* Ba3Sc4O9 [R-3m]: HSE06 E_f -3.41 eV atom⁻¹
* Ga6AlAs4Sb3 [Cm], point defect Al(Sb)⁰ (site 2 of 3), 42-atom supercell, referenced to the pure elements: vdW-DF3-opt2 (remark: doubtful: it includes the strain energy of another functional's geometry) E_f 0.96 eV
* NiIn3 [P4_2/mnm]: r²SCAN E_f -0.10 eV atom⁻¹
* zircon-type LuVO4, point defect Ga(V), on 1 of 6 sublattice sites: r²SCAN total spin magnetic moment of the cell 2 Bohr magnetons, highest spin magnetic moment among all atomic sites 0.372 Bohr magnetons
* V3Mo3Sb2 [R32], point defect W(Mo), on 1 of 12 sublattice sites: HISS D(E) averaged from about 0.4 eV below to about 0.4 eV above EF 0.463 states/eV per atom
* V4Fe5Ga [P4/mmm]: PET-OMat-S (machine-learned potential) (remark: without LO-TO splitting) highest optical phonon frequency at Γ 318 cm-1
* Li2HfTeO6 [R3]: r²SCAN unit cell dimension a 5.154 Å, cell length c 13.82 Å; vs experiment: a = 5.164, c = 13.782 Å (X-ray diffraction)
* NbCoSi [P-62m]: PBEsol mean atomic volume 13.1 A^3/atom
* Cr2HfZrN4 [R3m], Ni substituting for Cr (site 1 of 2), 1 in 8: HISS total spin magnetic moment of the cell 20.87 Bohr magnetons, highest spin magnetic moment among all atomic sites 2.638 Bohr magnetons
* BaSr2CaZr2Ti2O12 [R3m]: SevenNet-l3i5 (machine-learned potential) E_f -3.14 eV atom⁻¹
* Hf3Co4Ge2Si2 [Immm], neutral Ge vacancy, 33-atom cell, from the pure elements: r2SCAN+rVV10 E_f 3.11 eV
* CaCu2Si [P6_3/mmc], (10-10) face, slab thickness = 10.5 Å: LDA (remark: doubtful: it includes the strain energy of another functional's geometry) surface energy γ 1.61 J/m2
* chalcopyrite-type ZnSnP2: HISS calculated width of the largest electronic gap close to EF 2.230 eV, calculated ε(lowest unoccupied) − ε(highest occupied) 2.230 eV; vs experiment: band gap 1.45 eV (chalcopyrite)
* BaSr2Cu [R3m], Na substituting for Sr (site 1 of 2), 1 in 14: PBEsol ΔE_sub 0.61 eV
* Mg5CuO6 [C2/m], point defect Ag(Cu), on 1 of 4 sublattice sites: PBEsol highest spin magnetic moment among all atomic sites 0.591 Bohr magnetons
* Co3Zn [P-6m2]: LDA E_f -0.01 eV atom⁻¹
* YRhAu2 [P4/mmm], point defect V(Au)⁰, simulation box of 32 atoms: HSEsol D(E) averaged from about 0.4 eV below to about 0.4 eV above EF 0.124 states/eV per atom
* MgCN2 [Pnma], (010) face, slab thickness = 6.5 Å: r2SCAN+rVV10 surface energy γ 0.91 J/m2
* CuAu2Te4 [C2/m], (110) face, slab thickness = 7.9 Å: HSE06 (remark: doubtful: it includes the strain energy of another functional's geometry) surface energy γ 0.08 J/m2
* Zr2Rh2Au [P4/mbm]: MS1 D(E) averaged from about 0.4 eV below to about 0.4 eV above EF 0.649 states/eV per atom
* chalcopyrite CdSnAs2 [I-42d], Bi substituting for Cd, 1 in 8: SCAN+rVV10 ΔE_sub 1.85 eV
* Sr4CaZn [P4/mmm]: LDA calculated band gap 0.00 eV
* K2BC3N3 [Fdd2], (010) face, slab thickness = 10.0 Å: r²SCAN surface energy γ 0.22 J/m2
* MgAl2Se3S [Cm]: SCAN (remark: doubtful: it includes the strain energy of another functional's geometry) enthalpy of mixing ΔH_mix from the I-42m end members MgAl2Se4 and MgAl2S4 4.158 meV per atom
* Ti2HfIr2CoAlGa [I2_12_12_1]: HSE06 calculated band gap 0.00 eV
* IrPdSi2 [Pmc2_1], (010) face, slab thickness = 12.1 Å: BEEF-vdW calculated band gap 0.00 eV
* Li4CaSb2 [R-3m], (10-11) face, slab thickness = 7.9 Å: PBEsol+D3(BJ) electron affinity 1.86 eV
* PbO2 [Pnma], (100) surface, 16.3 Å film: HSE06 calculated band gap 0.57 eV; vs experiment: bulk PbO2 (β, P42/mnm): optical gap 1.7 eV
* Ta4CuGa [P4/mcc], neutral O interstitial, 24-atom cell, from the pure elements: MACE-MPA-0 (machine-learned potential) E_f -2.63 eV
* Ta4W5 [P-3m1], (10-10) surface, 11.7 Å film: HSE06 (remark: doubtful: it includes the strain energy of another functional's geometry) surface energy γ 3.64 J/m2
* Y3C [Immm]: r²SCAN θD from elastic constants 319.7 K
* WReSe4 [Pmmn], two-dimensional (2D) nanosheet, 1L: rVV10 cleaving energy 0.48 J/m2